DFT results

r²SCAN+rVV10 predicts that B0.64Si0.19Al0.17O0.64N0.64 glass (remark: a learned potential made the glass) has a compressional wave velocity of 7.47 km s⁻¹ and a S-wave velocity of 4.15 km s⁻¹.
r²SCAN+rVV10 gives Si0.57B0.31Al0.12O0.6N0.79 glass (remark: a learned potential made the glass) a compressional wave velocity of 8.49 km s⁻¹ and a S-wave velocity of 4.86 km s⁻¹.
r²SCAN+rVV10 gives B0.53Si0.47O1.02N0.48 glass (remark: a learned potential made the glass; the cells have voids) a compressional wave velocity of 6.28 km s⁻¹ and a S-wave velocity of 3.60 km s⁻¹.
r²SCAN+rVV10 gives Si0.77B0.23O1.3N0.39 glass (remark: a learned potential made the glass) a compressional wave velocity of 6.50 km s⁻¹ and a S-wave velocity of 3.84 km s⁻¹.
r²SCAN+rVV10 gives amorphous Al70B25Zr5 oxynitride with 23% N (remark: a learned potential made the glass) a compressional wave velocity of 7.91 km s⁻¹ and a S-wave velocity of 4.34 km s⁻¹.
r²SCAN+rVV10 predicts that Nb2O5–SiO2 glass (88.7 mol% Nb2O5, 11.3 mol% SiO2) (remark: a learned potential made the glass) has a compressional wave velocity of 4.24 km s⁻¹ and a S-wave velocity of 2.39 km s⁻¹.
r²SCAN+rVV10 predicts that Si0.77B0.23O0.31N1.05 glass (remark: a learned potential made the glass) has a compressional wave velocity of 9.27 km s⁻¹ and a S-wave velocity of 5.32 km s⁻¹.
r²SCAN+rVV10 gives SiO2–B2O3–Y2O3 glass (54 mol% SiO2, 24.8 mol% B2O3, 21.2 mol% Y2O3) (remark: a learned potential made the glass) a compressional wave velocity of 5.29 km s⁻¹ and a S-wave velocity of 2.96 km s⁻¹.